DFT results

PBEsol predicts that a (010) slab of Zr-Ti-Ir compound ZrTi4Ir (C2/m) (4.5-Å-thick slab) has a work function of 4.15 eV.
HSE06 predicts that a (110) slab of Zr-Ru-Co-Ga compound ZrRuCoGa (F-43m) (10.8-Å-thick slab) has a work function of 4.00 eV.
r2SCAN predicts that the (100) surface of BaZn2Sb2 (P4/nmm) (5.0 Å film) has a work function of 3.94 eV.
r2SCAN+SOC gives a (0001) slab of Co-Al compound CoAl3 (P6_3/mmc) (3.7-Å-thick slab) a work function of 3.96 eV.
PBEsol gives a (100) film of Ti-Co-Al compound TiCo2Al2 (≈11-Å-thick layer) a work function of 3.95 eV.
LDA gives the (100) surface of SrAu2Zn2 (P4/nmm) (4.5 Å film) (remark: doubtful) a work function of 3.57 eV.
PBEsol gives the (0001) surface of Ni3AuSb8 (R-3) (3.6 Å film) a work function of 4.30 eV.
TM predicts that a sheet of TaWS2Se2 (Cm) (3-layer stack) (remark: doubtful) has a work function of 5.77 eV.
optB86b-vdW gives a (100) slab of uranium cobalt phosphide (UCoP2) (P4/nmm) (7.3-Å-thick slab) a work function of 4.14 eV.
PBEsol predicts that a (100) film of FePt8 (about 8 Å thick ({110} on the underlying cubic axes), with Pd for the outermost Pt) has a work function of 4.80 eV.
vdW-DF3-opt1 gives a (010) slab of zirconium telluride (ZrTe2) (C2/m) (5.8-Å-thick slab) a work function of 4.68 eV.
PBEsol predicts that a (100) slab of yttrium boride (YB) (Cmcm) (3.5-Å-thick slab) has a work function of 2.71 eV.
rVV10 gives a sheet of Ti2PSe2 (R-3m) (2 layers) a work function of 5.46 eV.
HISS predicts that a (10-10) slab of Ba-Au compound BaAu5 (P6/mmm) (4.0-Å-thick slab) has a work function of 4.68 eV.
LDA gives S substituting for Te (next to 1 Ge and 2 Sb) in a sheet of GeSbTe3 (16.7% S) (remark: doubtful) a work function of 5.44 eV.
PBEsol predicts that a (101) film of vanadium gallium carbide (V6Ga2C) (roughly 9 angstroms thick, using the ordered phase's crystallographic axes, outermost vanadium atoms replaced by niobium) has a work function of 3.98 eV.
HSE06 gives the (101) surface of Ti5Ru4Cu (P4/m) (11.1 Å film) a work function of 3.39 eV.
r2SCAN+SOC predicts that a (100) slab of Y-Sc-Cu compound YScCu (P4/nmm) (11.1-Å-thick slab) has a work function of 2.88 eV.
HSE06 gives a (110) slab of copper tin antimonide (CuSnSb) (F-43m) (4.6-Å-thick slab) (remark: doubtful) a work function of 4.59 eV.
HSE06 predicts that a (110) slab of Sc-Zr-Rh compound Sc5ZrRh4 (P4/mmm) (4.5-Å-thick slab) has a work function of 3.69 eV.
HSE06 predicts that the (10-10) surface of FePt2 (P63/mmc) (14.9 Å film) has a work function of 4.57 eV.
HSE12 gives a (10-11) slab of Ta-V compound Ta7V6 (R-3m) (4.3-Å-thick slab) a work function of 4.04 eV.
HISS gives a (100) slab of V-Mo compound V2Mo5 (C2/m) (9.6-Å-thick slab) a work function of 4.22 eV.
HSE06 predicts that a (101) slab of manganese cobalt gallium carbide (Mn2Co4Ga2C) (I4/mmm) (12.6-Å-thick slab) (remark: doubtful) has a work function of 4.49 eV.